First-principles data

[r2SCAN+rVV10] polar orthorhombic HfO2 (space group Pca2₁), -3% biaxial strain relative to the polar phase's (111) plane, lowest-energy orientation for this phase: cell volume per cation = 31.95 Å³, average biaxial film stress σf (compressive negative) = -14.3 GPa
[ωB97M-V//ωB97X-D3(BJ)] gaseous TiClI, name: chloroiodotitanium: ΔE_relax (cation, neutral geometry → cation geometry) = -0.30 eV